Calculated properties

According to B2GP-PLYP-D3(BJ)//ωB97X-D3(BJ), the reaction RhCl(NH2)(g) → Rh(NH2)(g) + Cl(g) (remark: not checked against measurements; a ground state's spin is unsure) has a bond dissociation energy at 0 K of 3.43 eV.
According to r2SCAN+rVV10 on r2SCAN geometries, Li interstitial in a-LaAlO3 (net charge +1, mean of the cells) (remark: not checked against measurements; a learned potential made the glass) has a barrier to migrate 10 Å from its lowest site of 1.66 eV.
At the r2SCAN+rVV10 level, MoO2Cl2 on the bare AlN(10-10) surface (molecularly adsorbed at 1.08 per nm²) (remark: partly dissociated, with a bond stretched by over 18%; at best metastable, as a reacted form is lower in r2SCAN+rVV10) shows a shortest bond from adsorbate Cl to surface Al of 2.18 Å, a shortest bond from adsorbate Mo to surface N of 1.94 Å, a shortest bond from adsorbate O to surface Al of 1.84 Å, a largest change in Mo-Cl bond length on adsorption of 0.551 Å and a largest change in Mo-O bond length on adsorption of 0.102 Å.
According to ωB97X-D3(BJ), gaseous Ru(allyl)(CO)2⁺ (singlet, cation of: (allyl)dicarbonylruthenium) has a zero-point energy of 2.427 eV.
According to RPBE + dilute-defect thermodynamics, the nickel self-interstitial in Al3Ni (Pnma) (interstitial void site, not a split interstitial, lowest-energy configuration found) (remark: not checked against measurements) has an effective (Arrhenius) formation energy at 300 °C (stoichiometric crystal) of 1.09 eV, an effective (Arrhenius) formation energy at 300 °C (0.2 at.% excess Al) of 2.07 eV and an effective (Arrhenius) formation energy at 300 °C (0.2 at.% excess Ni) of 0.36 eV.
At the r2SCAN+rVV10//rev-vdW-DF2 level, AlClI3(a) → AlClI2(a) + I(a) on IrAl(110)-Al/Ir (remark: this method puts whole depositions too far uphill; a bond is so stretched that an adsorbate may be little more than its pieces) shows a reaction energy (each species adsorbed separately) of -0.56 eV.
According to PBE0-D3(BJ) on r2SCAN+rVV10 geometries, the reaction Si-N + NH3 → Si-NH2 + H-N of one molecule with one Si-N bond in vitreous Si2N2O (breaking one 1.79 Å bond, chosen for its low saddle-point energy, between an attacked Si with 4 N ligands and a leaving N linking 3 Si at 93° and 156° to the bond) (remark: not checked against measurements; a learned potential made the glass) has an energy of the molecule beside the bond before it reacts (relative to the free gas and the empty glass) of -0.49 eV.
According to DFT-HSE06, a pair made of a substitutional nitrogen atom and a substitutional nitrogen atom in diamond cubic silicon (Fd-3m) (most stable geometry for each charge state) has a relaxation volume (charge 0) of -39.9 Å³, a slope of the formation energy with tensile biaxial strain in the (001) plane (charge 0) of 307 meV/%, a slope of the formation energy with tensile strain under uniaxial stress along [110] (charge 0, minimum over orientations) of 25 meV/% and a slope of the formation energy with tensile strain under uniaxial stress along [110] (charge 0, maximum over orientations) of 262 meV/%.
At the transition-state theory on optB88-vdW//r2SCAN+rVV10 level, the reaction C4H12NSi* + H2 → C4H13NSi + H* at a full inhibitor layer of bis(dimethylamino)dimethylsilane (bound by SiMe2(NMe2)2 + H* → SiC4H12N* + C2H7N; 2.0 per nm²) on amorphous TiO2 with 4.1 OH per 100 Å² of surface (1.46 nm² surface unit cell, gas-phase pressure of 10 Pa) (remark: r2SCAN+rVV10 missed its lab check on layers' densities and losses; one patch of a glass that a learned potential made; the saddle covers only part of the step; with estimated vibrations) shows a log10 of the rate constant of the reaction from the adsorbed state in s⁻¹ (250 °C) of -10.0.
At the DFT (LDA) level, wz-AlN:Zn,Si with 8.33% Zn and 8.33% Si as percentages of all cation sites (single-domain (0001) epitaxial film, +1% biaxial strain, alloy modeled by one Al40Zn4Si4N48 SQS) (remark: the same calculation in r2SCAN+rVV10 missed its lab check) shows a piezoelectric constant d33,f of a clamped film (along its normal) of 5.14 pm/V.
According to rev-vdW-DF2, an adsorbed C atom on the W(110) surface (1.8 C/nm², most stable site) has a height of C above the clean surface's top atoms of 1.13 Å, a distance from C to the nearest W of 2.00 Å and a Bader charge of C of -1.17 e.
At the r2SCAN-D4//ωB97X-D3(BJ) level, the gas-phase dissociative ionization e⁻ + Ru(acac) → Ru⁺ + acac + 2 e⁻ (acac: acetylacetonato) (remark: not checked against measurements; a ground state's spin is unsure; an atom's spin-orbit lowering may be too small) shows a thermochemical threshold energy at 0 K of 10.92 eV.
According to CCSD(T)//PBE0-D3(BJ), the gas-phase reaction MoF5 + SiH4 → MoHF4 + SiH3F (remark: not checked against measurements) has a reaction enthalpy at 298 K of -42.3 kJ/mol.
According to r2SCAN+rVV10, the reaction C2H2(g) → C2H2* (addition to dangling bonds; one C atom bonds to each site) at two neighbouring top atoms (bare C and bare C) on otherwise H-covered 4H-SiC(000-1) (0.98 nm² cell) (remark: not checked against measurements) has an adsorption energy before reaction (negative if bound) of -0.22 eV and a reaction energy (from the separated reactants to the product) of -4.38 eV.
According to r2SCAN+rVV10, an unsupported 4-cation-layer slab model of the (11-20) surface of α-Al2O3 (corundum, R-3c) (indexing cell: 4.8 × 4.8 × 13.0 Å, adsorbates: none) (remark: not checked against measurements) has a mean bond length in cation layer 1 (counted from the surface, mean of both faces) of 1.852 Å and a mean bond length in cation layer 2 (counted from the surface, mean of both faces) of 1.899 Å.
At the PBE0-D3(BJ) level, the gas-phase reaction MoCl4 + SiH4 → MoHCl3 + SiH3Cl shows a magnitude of the transition state's imaginary frequency of 198 cm-1, a Si-H distance in the transition state (breaking bond) of 1.700 Å, a Mo-Cl distance in the transition state (breaking bond) of 2.471 Å, a Mo-H distance in the transition state (forming bond) of 1.745 Å and a Cl-Si distance in the transition state (forming bond) of 2.459 Å.